DFT results

We ran r2SCAN on Ta₂Fe₃Ga intermetallic in P6₃/mmc and found that its sizes of spin moments (with spin-orbit coupling, Ta) is 0.20 μB and its sizes of spin moments (with spin-orbit coupling, Fe) is 2.24 μB.

We ran r2SCAN+U+rVV10 on the iron tin fluoride FeSn₂F₆ in P1̄ and found that its sizes of spin moments (with spin-orbit coupling, Fe) is 3.46 μB.

When VCo₂Pt₈ intermetallic in C2/m is calculated with r2SCAN, the sizes of spin moments (with spin-orbit coupling, V) is 1.38 μB, the sizes of spin moments (with spin-orbit coupling, Co) is 2.15 μB, the sizes of spin moments (with spin-orbit coupling, Pt) is 0.20 μB and the net spin moment (with spin-orbit coupling) is 4.11 μB per formula unit.

When the lithium indium protactinium selenide LiInPaSe₃ in P2₁/m is calculated with r2SCAN+rVV10, the sizes of spin moments (with spin-orbit coupling, Pa) is 0.86 μB.

We ran r2SCAN on Rb2NpPuO6 in Fm-3m and found that its sizes of spin moments (with spin-orbit coupling, Np) is 1.01 μB and its sizes of spin moments (with spin-orbit coupling, Pu) is 3.31 μB.

When Ta₂WCo₉ intermetallic in P4/mmm is calculated with r2SCAN, the sizes of spin moments (with spin-orbit coupling, Ta) is 0.25 μB, the sizes of spin moments (with spin-orbit coupling, W) is 0.27 μB and the net spin moment (with spin-orbit coupling) is 4.63 μB per formula unit.

We ran r2SCAN on FeCo₄Ir intermetallic in P4/mmm and found that its sizes of spin moments (with spin-orbit coupling, Fe) is 3.03 μB, its sizes of spin moments (with spin-orbit coupling, Ir) is 0.90 μB and its net spin moment (with spin-orbit coupling) is 11.75 μB per formula unit.

We ran r2SCAN on CuO₅SrTe in C2/c and found that its sizes of spin moments (with spin-orbit coupling, Cu) is 0.65 μB.

When the lithium protactinium bromide LiPaBr₄ in C2/m is calculated with r2SCAN+rVV10, the sizes of spin moments (with spin-orbit coupling, Pa) is 1.38 μB and the net spin moment (with spin-orbit coupling) is 1.94 μB per formula unit.

When Ni3IrZn in P21/c is calculated with r2SCAN, the sizes of spin moments (with spin-orbit coupling, Ir) is 0.35 μB and the net spin moment (with spin-orbit coupling) is 1.74 μB per formula unit.

We ran r2SCAN on SrBiUO2 in I4mm and found that its sizes of spin moments (with spin-orbit coupling, U) is 1.43 μB and its net spin moment (with spin-orbit coupling) is 1.85 μB per formula unit.

When Ac3CuMn2O9 in P-3m1 is calculated with r2SCAN+U, the sizes of spin moments (with spin-orbit coupling, Cu) is 0.48 μB, the sizes of spin moments (with spin-orbit coupling, Mn) is 2.93 μB and the net spin moment (with spin-orbit coupling) is 6.00 μB per formula unit.

When YbPd₅Ga₂ intermetallic in I4/mmm is calculated with r2SCAN, the sizes of spin moments (with spin-orbit coupling, Yb) is 0.39 μB.

When the uranium chromium phosphide UCr₆P₄ in Pmmn is calculated with r2SCAN, the sizes of spin moments (with spin-orbit coupling, U) is 1.95 μB.

We ran r2SCAN+rVV10 on EuOI (europium oxyiodide) in P4/nmm and found that its sizes of spin moments (with spin-orbit coupling, Eu) is 6.02 μB and its net spin moment (with spin-orbit coupling) is 6.02 μB per formula unit.

When the manganese platinum telluride Mn₂PtTe₆ in P3̄1m is calculated with r2SCAN+rVV10, the sizes of spin moments (with spin-orbit coupling, Mn) is 3.70 μB and the net spin moment (with spin-orbit coupling) is 6.50 μB per formula unit.